Calculated properties

- NaBe2Zn2P3 (space group R3m), R3m order with 50% unlike pairs: GGA-PBEsol mean atomic volume 16.3 A^3/atom
- CeCu₂Sn₂ intermetallic (space group I4/mmm, no. 139): HSE mean atomic volume 21.5 A^3/atom